compound	symmetry	method	result
Hf3NbZn12	P4/mmm, #123	r2SCAN	electrons per atom (filled shells, Hf 5d) 4.1; band centre from the Fermi level (filled shells, Hf 5d) -1.78 eV; electrons per atom (filled shells, Nb 4d) 5.3; band centre from the Fermi level (filled shells, Nb 4d) -1.59 eV; electrons per atom (filled shells, Zn 3d) 9.9; band centre from the Fermi level (filled shells, Zn 3d) -7.12 eV
MgHf5Co6	Immm, #71	r2SCAN	electrons per atom (filled shells, Hf 5d) 3.2; band centre from the Fermi level (filled shells, Hf 5d) -2.53 eV; electrons per atom (filled shells, Co 3d) 7.8; band centre from the Fermi level (filled shells, Co 3d) -2.18 eV
LaNi3CuAl	P-6m2	r2SCAN	electrons per atom (filled shells, Cu 3d) 9.7; band centre from the Fermi level (filled shells, Cu 3d) -3.34 eV; electrons per atom (filled shells, Al 3p) 2.4; band centre from the Fermi level (filled shells, Al 3p) -3.35 eV
CaIrGaAl	Cmc21	r2SCAN	electrons per atom (filled shells, Ir 5d) 8.3; band centre from the Fermi level (filled shells, Ir 5d) -2.78 eV; electrons per atom (filled shells, Ga 4s) 1.2; band centre from the Fermi level (filled shells, Ga 4s) -6.64 eV; electrons per atom (filled shells, Ga 4p) 2.4; band centre from the Fermi level (filled shells, Ga 4p) -3.03 eV
LaMg3Pd	P2_1/m, #11	r2SCAN	electrons per atom (filled shells, La 5d) 2.7; band centre from the Fermi level (filled shells, La 5d) -1.89 eV; electrons per atom (filled shells, La 4f) 0.2; band centre from the Fermi level (filled shells, La 4f) -1.67 eV; electrons per atom (filled shells, Pd 4d) 9.4; band centre from the Fermi level (filled shells, Pd 4d) -3.39 eV
KYMgCl6	P-31c	r2SCAN+rVV10	electrons per atom (filled shells, K 3p) 6.0; band centre from the valence band top (filled shells, K 3p) -10.71 eV; electrons per atom (filled shells, Y 4d) 1.6; electrons per atom (filled shells, Cl 3p) 5.6; band centre from the valence band top (filled shells, Cl 3p) -1.01 eV
MnNiPdAl	F-43m, #216	r2SCAN	electrons per atom (filled shells, Mn 3d) 5.5; band centre from the Fermi level (filled shells, Mn 3d) -3.11 eV; electrons per atom (filled shells, Ni 3d) 8.9; band centre from the Fermi level (filled shells, Ni 3d) -2.09 eV; electrons per atom (filled shells, Pd 4d) 9.3; band centre from the Fermi level (filled shells, Pd 4d) -4.16 eV
Cs2VTe3	Cmcm, #63	r2SCAN+rVV10	electrons per atom (filled shells, Te 5p) 4.8; band centre from the valence band top (filled shells, Te 5p) -1.99 eV
C24H26Co	P-1, #2	r2SCAN+rVV10	electrons per atom (filled shells, Co 3d) 7.6; band centre from the valence band top (filled shells, Co 3d) -1.88 eV; electrons per atom (filled shells, C 2p) 3.1; band centre from the valence band top (filled shells, C 2p) -6.62 eV; electrons per atom (filled shells, H 1s) 0.6; band centre from the valence band top (filled shells, H 1s) -6.66 eV
ScRu4ZnGa2	P4/mmm	r2SCAN	electrons per atom (filled shells, Ga 4s) 1.1; band centre from the Fermi level (filled shells, Ga 4s) -7.02 eV; electrons per atom (filled shells, Ga 4p) 2.3; band centre from the Fermi level (filled shells, Ga 4p) -3.25 eV
Sc2MgAl9	P4/mmm, #123	r2SCAN	electrons per atom (filled shells, Sc 3d) 2.2; band centre from the Fermi level (filled shells, Sc 3d) -2.17 eV; electrons per atom (filled shells, Al 3p) 2.3; band centre from the Fermi level (filled shells, Al 3p) -3.77 eV
La2Au4ZnGe3	P-4m2, #115	r2SCAN	electrons per atom (filled shells, Zn 3d) 10; band centre from the Fermi level (filled shells, Zn 3d) -7.56 eV; electrons per atom (filled shells, Ge 4s) 1.5; band centre from the Fermi level (filled shells, Ge 4s) -8.91 eV; electrons per atom (filled shells, Ge 4p) 3.1; band centre from the Fermi level (filled shells, Ge 4p) -3.39 eV
LuCoGa5	P4/mmm, #123	r2SCAN	electrons per atom (filled shells, Lu 5d) 2.7; band centre from the Fermi level (filled shells, Lu 5d) -3.27 eV; electrons per atom (filled shells, Lu 4f) 14; band centre from the Fermi level (filled shells, Lu 4f) -4.95 eV; electrons per atom (filled shells, Co 3d) 8.0; band centre from the Fermi level (filled shells, Co 3d) -1.88 eV
La4Ru2Au	Cc, #9	r2SCAN	electrons per atom (filled shells, Au 5d) 9.6; band centre from the Fermi level (filled shells, Au 5d) -4.96 eV
Mg2PdAg	P4/mmm, #123	r2SCAN	electrons per atom (filled shells, Pd 4d) 9.7; band centre from the Fermi level (filled shells, Pd 4d) -3.16 eV; electrons per atom (filled shells, Ag 4d) 9.9; band centre from the Fermi level (filled shells, Ag 4d) -5.38 eV
ScMg2Au	P4mm, #99	r2SCAN	electrons per atom (filled shells, Sc 3d) 2.1; band centre from the Fermi level (filled shells, Sc 3d) -1.82 eV; electrons per atom (filled shells, Au 5d) 9.7; band centre from the Fermi level (filled shells, Au 5d) -5.30 eV
Zr3InC	Cmcm, #63	r2SCAN	electrons per atom (filled shells, C 2p) 3.3; band centre from the Fermi level (filled shells, C 2p) -3.14 eV
Zn7Ga	Fm-3m, #225	r2SCAN	electrons per atom (filled shells, Zn 3d) 10; band centre from the Fermi level (filled shells, Zn 3d) -7.88 eV; electrons per atom (filled shells, Ga 4s) 1.7; band centre from the Fermi level (filled shells, Ga 4s) -6.76 eV; electrons per atom (filled shells, Ga 4p) 3.4; band centre from the Fermi level (filled shells, Ga 4p) -4.36 eV
LaPtSn2	Immm	r2SCAN	electrons per atom (filled shells, La 5d) 2.2; band centre from the Fermi level (filled shells, La 5d) -2.53 eV; electrons per atom (filled shells, La 4f) 0.2; band centre from the Fermi level (filled shells, La 4f) -1.77 eV; electrons per atom (filled shells, Pt 5d) 9.0; band centre from the Fermi level (filled shells, Pt 5d) -3.77 eV
Ta4GaGe	P4/mcc, #124	r2SCAN	electrons per atom (filled shells, Ta 5d) 4.0; band centre from the Fermi level (filled shells, Ta 5d) -2.42 eV; electrons per atom (filled shells, Ga 4s) 1.0; band centre from the Fermi level (filled shells, Ga 4s) -7.91 eV; electrons per atom (filled shells, Ga 4p) 2.5; band centre from the Fermi level (filled shells, Ga 4p) -3.74 eV
RbInSiO4	P31c, #159	r2SCAN	electrons per atom (filled shells, Rb 4p) 6.0; band centre from the valence band top (filled shells, Rb 4p) -8.53 eV; electrons per atom (filled shells, In 5s) 0.5; band centre from the valence band top (filled shells, In 5s) -5.27 eV; electrons per atom (filled shells, In 5p) 0.8; band centre from the valence band top (filled shells, In 5p) -3.12 eV
WMo5	Cmmm	r2SCAN	electrons per atom (filled shells, W 5d) 4.8; band centre from the Fermi level (filled shells, W 5d) -3.08 eV; electrons per atom (filled shells, Mo 4d) 5.2; band centre from the Fermi level (filled shells, Mo 4d) -2.99 eV
CaBi2F8	C2/m, #12	r2SCAN	electrons per atom (filled shells, Bi 6s) 1.9; band centre from the valence band top (filled shells, Bi 6s) -7.06 eV; electrons per atom (filled shells, Bi 6p) 0.9; band centre from the valence band top (filled shells, Bi 6p) -4.11 eV; electrons per atom (filled shells, F 2p) 5.7; band centre from the valence band top (filled shells, F 2p) -2.71 eV
YbMg2RuH8	P-3m1, #164	r2SCAN	electrons per atom (filled shells, H 1s) 1.3; band centre from the valence band top (filled shells, H 1s) -5.96 eV
C13H18ClNO2S	P-1	r2SCAN+rVV10	electrons per atom (filled shells, N 2p) 3.9; band centre from the valence band top (filled shells, N 2p) -4.50 eV; electrons per atom (filled shells, S 3p) 1.5; band centre from the valence band top (filled shells, S 3p) -6.93 eV; electrons per atom (filled shells, Cl 3p) 5.2; band centre from the valence band top (filled shells, Cl 3p) -2.01 eV
RaAlSi5O2N7	P1, #1	r2SCAN	electrons per atom (filled shells, Al 3p) 0.8; band centre from the valence band top (filled shells, Al 3p) -4.26 eV; electrons per atom (filled shells, Si 3p) 1.1; band centre from the valence band top (filled shells, Si 3p) -5.10 eV; electrons per atom (filled shells, O 2p) 5.2; band centre from the valence band top (filled shells, O 2p) -4.37 eV
PdPtZn	Cm, #8	r2SCAN	electrons per atom (filled shells, Pd 4d) 9.5; band centre from the Fermi level (filled shells, Pd 4d) -2.79 eV; electrons per atom (filled shells, Pt 5d) 9.2; band centre from the Fermi level (filled shells, Pt 5d) -3.15 eV; electrons per atom (filled shells, Zn 3d) 10; band centre from the Fermi level (filled shells, Zn 3d) -7.23 eV
CaPtO3	P6322	r2SCAN	electrons per atom (filled shells, Pt 5d) 7.6; band centre from the valence band top (filled shells, Pt 5d) -3.96 eV; electrons per atom (filled shells, O 2p) 5.0; band centre from the valence band top (filled shells, O 2p) -3.47 eV
Ba2Zn4Ge3Bi	P-4m2, #115	r2SCAN	electrons per atom (filled shells, Ba 5p) 6.0; band centre from the Fermi level (filled shells, Ba 5p) -13.88 eV; electrons per atom (filled shells, Zn 3d) 10; band centre from the Fermi level (filled shells, Zn 3d) -7.64 eV; electrons per atom (filled shells, Ge 4s) 1.8; band centre from the Fermi level (filled shells, Ge 4s) -8.36 eV
Tl3InSn3S8	R-3m	r2SCAN+rVV10	electrons per atom (filled shells, Tl 6s) 1.8; band centre from the Fermi level (filled shells, Tl 6s) -5.42 eV; electrons per atom (filled shells, Tl 6p) 1.0; electrons per atom (filled shells, In 5s) 0.9; band centre from the Fermi level (filled shells, In 5s) -7.27 eV; electrons per atom (filled shells, In 5p) 1.6
Ba4ScU3O12	C2/m, #12	r2SCAN+U	electrons per atom (filled shells, U 5f) 2.7; band centre from the valence band top (filled shells, U 5f) -2.14 eV; electrons per atom (filled shells, O 2p) 4.9; band centre from the valence band top (filled shells, O 2p) -4.45 eV
GdYO2Se	P3m1, #156	r2SCAN	electrons per atom (filled shells, Gd 5d) 1.4; band centre from the valence band top (filled shells, Gd 5d) -3.38 eV; electrons per atom (filled shells, Gd 4f) 7.1; band centre from the valence band top (filled shells, Gd 4f) -3.78 eV; electrons per atom (filled shells, Y 4d) 1.4; band centre from the valence band top (filled shells, Y 4d) -3.33 eV